DFT results

Crystal	Case	Method	Remark	Lower limit of the log10 uptake rate ratio (H-terminated Si/Si3N4) at 250 °C	Lower limit of the log10 uptake rate ratio (H-terminated Si/Si3N4) at 400 °C	Lower limit of the log10 uptake rate ratio (H-terminated Si/Si3N4) at 550 °C	Upper bound on log10 of the ratio of the uptake rate on H-terminated Si to that on Si3N4 at 250 °C	Upper bound on log10 of the ratio of the uptake rate on H-terminated Si to that on Si3N4 at 400 °C	Upper bound on log10 of the ratio of the uptake rate on H-terminated Si to that on Si3N4 at 550 °C
Si(100)-(2×1), with one H on each dimer atom versus amorphous Si3N4 with 4.3 NH2 and 4.3 NH per nm²	initial uptake of Si2Cl6 with no inhibitor, precursor at 10 Pa	transition-state theory on HSE06-D3(BJ)//r2SCAN+rVV10 (no better than guessing on published processes)	r2SCAN+rVV10 missed its lab check on sticking probabilities; first steps on ideal surfaces, not a film's selectivity; one patch of a glass that a learned potential made; the limits are for a further step that takes 1 s or no time; the slab has a lower form; this approach missed its lab check on selectivity	-16.3	-12.8	-10.1	-13.2	-10.4	-8.1